1. amorphous indium gallium zinc oxide with an atomic ratio of In:Ga:Zn = 5:1:3, Zn atom (bonded to 4 O; 2.81 Å from the defect) at interstitial H (charge -1; as H on metal; nearest metals Zn at 1.7 Å, Ga at 1.7 Å, Zn at 2.8 Å, Zn at 2.9 Å and Ga at 3.1 Å): r²SCAN (remark: such values missed their lab check; a learned potential made the glass; usually not the lowest form at this charge; includes a lasting rearrangement of the glass) quadrupole coupling C_Q of ⁶⁷Zn -28.7 MHz, field-gradient asymmetry η 0.19
2. amorphous indium gallium zinc oxide with an atomic ratio of In:Ga:Zn = 2:1:2, Zn atom (bonded to 4 O at 1.97 to 2.03 Å), defect-free, melt-quenched sample 2: r²SCAN (remark: such values missed their lab check; a learned potential made the glass) quadrupole coupling C_Q of ⁶⁷Zn 12.8 MHz, field-gradient asymmetry η 0.49
3. amorphous InGaZnO4 of low density (5.53 g/cm³), Zn atom (bonded to 4 O; 3.11 Å from the defect) at an O vacancy (charge +2; the missing O was bonded to 1 Ga and 2 Zn; nearest metals Zn at 2.2 Å, Ga at 2.3 Å, Zn at 2.5 Å, Zn at 3.1 Å and Ga at 3.7 Å): HSE06 on r²SCAN geometries (remark: such values missed their lab check; a learned potential made the glass) quadrupole coupling C_Q of ⁶⁷Zn 26.2 MHz
4. amorphous In-Zn-O with In:Zn = 1:3, Zn atom (bonded to 4 O at 1.93 to 2.08 Å), defect-free, melt-quenched sample 2: r²SCAN with semicore states (remark: such values missed their lab check; a learned potential made the glass; the sign means little, as η is near 1) quadrupole coupling C_Q of ⁶⁷Zn -22.5 MHz